Cu2Zn3(AsO4)4 (space group P1, no. 1); derived from AMSET without the carriers' screening of phonons (r2SCAN's bands fitted to HSE06's, with spin-orbit coupling), and from the phonons' Boltzmann equation (r2SCAN+U); ZT_max (n-type, T = 900 K, κph scaled from 300 K) 0.0398
bismuth zinc oxide (BiZnO3) (space group R3, no. 146); derived from AMSET without the carriers' screening of phonons (r2SCAN's bands fitted to HSE06's, with spin-orbit coupling), and from the phonons' Boltzmann equation (r2SCAN); ZT_max (n-type, T = 900 K, κph scaled from 300 K) 0.262
indium molybdenum oxide (In2MoO6) (space group P42/mnm, no. 136); derived from AMSET without the carriers' screening of phonons (r2SCAN's bands fitted to HSE06's, with spin-orbit coupling), and from the phonons' Boltzmann equation (r2SCAN); ZT_max (n-type, T = 900 K, κph scaled from 300 K) 0.075
ordered BeTe0.75Se0.25 (space group P-4m2, no. 115); derived from AMSET without the carriers' screening of phonons (r2SCAN's bands fitted to HSE06's, with spin-orbit coupling), and from the phonons' Boltzmann equation (r2SCAN+rVV10); ZT_max (n-type, T = 900 K, κph scaled from 300 K) 0.166